First-principles data

Calculations on neutral interstitial O (O$_{i}$) in Pt$_{2}$Pd$_{9}$Ag (space group P4/mmm, no. 123) (24 atoms per supercell) with r2SCAN+rVV10 yield a DOS within ~0.4 eV of E$_{F}$ of 1.304 states/eV per atom.

With r2SCAN+rVV10, we obtain for a neutral F vacancy (V$_{F}$) in NaSrCuF$_{6}$ (space group P312, no. 149) (27 atoms per supercell) a net spin magnetisation per cell of 5 Bohr magnetons and a largest local magnetic moment (spin contribution) of 1.240 Bohr magnetons.